Calculated properties

crystal	space group	case	theory	remark	result
BaMn₂SnO₆	P4/mmm	-	PBEsol	-	density of states within about 0.2 eV of the Fermi level 0.230 states/eV per atom; spin polarisation near the Fermi level 84.64 %; largest spin moment on one atom 2.881 μB
cubic ZrC	-	-	PBEsol	-	density of states within about 0.2 eV of the Fermi level 0.156 states/eV per atom; mean Fermi velocity 5.571 10⁵ m/s
B1 ZrN	-	+1.2% biaxial strain in the (001) plane	WC	-	density of states within about 0.2 eV of the Fermi level 0.343 states/eV per atom; mean Fermi velocity 9.872 10⁵ m/s
Ge₂Al₂Te₅	P-3m1	+2.4% biaxial strain in the (0001) plane	LDA	doubtful	density of states within about 0.2 eV of the Fermi level 0.140 states/eV per atom
HfTa₂NbN₄	P-6m2	+3.6% biaxial strain in the (0001) plane	r2SCAN	-	density of states within about 0.2 eV of the Fermi level 0.301 states/eV per atom
Lu₂AlAs₃	P-6m2	-	PBE+SOC	-	density of states within about 0.2 eV of the Fermi level 0.184 states/eV per atom
MnP-type PdSi	Pnma	-	r2SCAN	-	density of states within about 0.2 eV of the Fermi level 0.224 states/eV per atom
Si₃C₂Ge	P3m1	-	PBEsol	-	density of states within about 0.2 eV of the Fermi level 0.248 states/eV per atom
RuSe₂	P6₃/mmc	-	LDA	-	density of states within about 0.2 eV of the Fermi level 1.015 states/eV per atom; shear modulus (Hill average) 18.77 GPa; Young's modulus (Hill average) 51.30 GPa; Poisson's ratio (Hill average) 0.367
Al	-	at 8 GPa	PBEsol	-	density of states within about 0.2 eV of the Fermi level 0.365 states/eV per atom; mean Fermi velocity 14.71 10⁵ m/s
Ni₃Sn₂Bi₂	C2/m	+3% biaxial strain in the (001) plane	WC	-	density of states within about 0.2 eV of the Fermi level 0.523 states/eV per atom; energy relative to the unstrained cell 13.90 meV/atom; mean in-plane stress, positive in tension 3.654 GPa
PtSi	F-43m	at 12 GPa	r2SCAN	-	density of states within about 0.2 eV of the Fermi level 0.371 states/eV per atom; mean Fermi velocity 10.19 10⁵ m/s; enthalpy relative to the Pnma structure 576.0 meV/atom